Computed values

With transition-state theory on rev-vdW-DF2//r2SCAN+rVV10, we obtain for the reaction [C2F3O2]* + HfCp(NMe2)3 → NMe2* + [C2F3O2]Hf(C5H5)(NMe2)2 (HfCp(NMe2)3 = (cyclopentadienyl)tris(dimethylamido)hafnium) at a full inhibitor layer of CF3COOH (bound by CF3COOH + NH2* → C2O2F3* + NH3; 3.4 per nm²), less one molecule per cell, on non-crystalline Si₃N₄ with 4.3 surface NH₂ and 4.3 surface NH per square nanometer (in-plane cell area 1.16 nm², pressure of the gas 10 Pa) (remark: not checked against measurements; a higher saddle may lie on the way; an unconfirmed saddle; its edge-sharing tetrahedra may be unusually reactive; one patch of a glass that a learned potential made; the slab has a lower form; with estimated vibrations) a log10 of the forward rate constant from the adsorbed state (s⁻¹) at 250 °C of -24.2.
Calculations on the reaction O-H* + HfCl4 → O-HfCl3* + HCl at a full inhibitor layer of aniline (bound by aniline + OH* → C6H6N* + H2O; 4.5 per nm²) on amorphous Al2O3 with 7.2 OH per nm² (1.11 nm² cell, gas at 10 Pa) with transition-state theory on HSE06-D3(BJ)//r2SCAN+rVV10 (remark: not checked against measurements; from a constrained structure, not a true saddle; one patch of a glass that a learned potential made; other bonds change too; the slab has a lower form; with estimated vibrations) yield a log10 of the forward rate constant from the adsorbed state (s⁻¹) at 250 °C of -35.3.
With transition-state theory on rev-vdW-DF2//r2SCAN+rVV10, we obtain for the reaction [C4H7O2]* + Ru(EtCp)2 → EtCp* + [C4H7O2]Ru(EtCp) (Ru(EtCp)2 = bis(ethylcyclopentadienyl)ruthenium) at a full inhibitor layer of butanoic acid (bound by nPrCOOH + OH* → C4H7O2* + H2O; 3.4 per nm²), less one molecule per cell, on amorphous SiO₂ surface with an OH density of 4.1 nm⁻² (in-plane cell area 1.45 nm², pressure of the gas 10 Pa) (remark: not checked against measurements; from a constrained structure, not a true saddle; one patch of a glass that a learned potential made; the slab has a lower form; with estimated vibrations) a log10 of the forward rate constant from the adsorbed state (s⁻¹) at 250 °C of -27.7.
Calculations on the reaction SiH3Me → SiH2Me* + H* (SiH3Me = methylsilane) on amorphous HfO2 with 6.7 OH per nm² (1.19 nm² cell, gas at 10 Pa) with transition-state theory on rev-vdW-DF2//r2SCAN+rVV10 (remark: this method missed its lab check on sticking probabilities; one patch of a glass that a learned potential made; with estimated vibrations) yield a log10 of the forward rate constant from the adsorbed state (s⁻¹) at 250 °C of 2.7.